{"compound": "LaRuPbSi", "space_group": "P2_1/m", "method": "PBEsol", "lowest q = 0 optical phonon frequency ν_opt (minus sign if imaginary) [cm⁻¹]": 44.07}
{"compound": "Mg4GaIn5", "space_group": "P4/mmm", "method": "SevenNet-0 (machine-learned potential)", "lowest q = 0 optical phonon frequency ν_opt (minus sign if imaginary) [cm⁻¹]": 14.35}
{"compound": "SrTeF6", "space_group": "C2/m", "method": "HSE12", "theoretical bandgap [eV]": 6.06}
{"compound": "LiGaSnSe4", "space_group": "Ama2", "method": "PET-OMAD-S (machine-learned potential)", "heat of formation [eV per atom]": -0.56}